First-principles data

compound  space group  system  method  (+2/+1) defect level above the top of the valence band [eV]  (+2/+1) defect level below the bottom of the conduction band [eV]  (+1/0) defect level above the top of the valence band [eV]  donor ionization energy (+1/0) [eV]
InAlAs₂  R3m, #160  As antisite on the In site  DD-RSH-CAM  0.46  1.06  0.84  0.69